| formula | symmetry | system | theory | Sharvin conductance per unit area through the (001) plane [×10¹⁵ S/m²] | Sharvin conductance per unit area through the (100) plane [×10¹⁵ S/m²] | Sharvin conductance per unit area through the (110) plane [×10¹⁵ S/m²] | Sharvin conductance per unit area through the (101) plane [×10¹⁵ S/m²] | Sharvin conductance per unit area through the (111) plane [×10¹⁵ S/m²] |
|---|---|---|---|---|---|---|---|---|
| Y2Pd2In | P4/mbm, No. 127 | structure optimized with r2SCAN | DFT-PBEsol | 0.432 | 0.371 | 0.375 | 0.454 | 0.461 |